First-principles data

PBEsol on HSE06 geometries gives a pair made of Sc substituting for Zr and Cl substituting for O in monoclinic ZrO2 (space group P21/c) (charge +1, spin 1/2, on the O site with 3 Zr at a mean 2.09 Å, about C1 symmetry, nucleus: Zr with 6 O at 2.03 to 2.28 Å and 1 Cl at 2.54 Å, 4.92 Å from the atom with the most spin) (remark: this charge is never the stable one; the isotropic part is numerically unsure by about 3 MHz; the isotropic part lacks core polarization) an isotropic ⁹¹Zr hyperfine coupling a of -6.48 MHz.

r2SCAN on HSE06 geometries predicts that Co on Hf's site in HfZrO4 (space group Pc) (polar orthorhombic phase, Hf and Zr in alternate (001) planes, charge 0, spin 5/2, about C1 symmetry, nucleus: Zr with 7 O at 2.05 to 2.29 Å, 3.65 Å from the atom with the most spin) (remark: hardly checked against measurements for such a metal; a lower, rearranged state exists; the isotropic part is numerically unsure by about 3 MHz; the isotropic part lacks core polarization; in a test radical the isotropic part was over 25% off the all-electron value) has an isotropic ⁹¹Zr hyperfine coupling a of -2.20 MHz.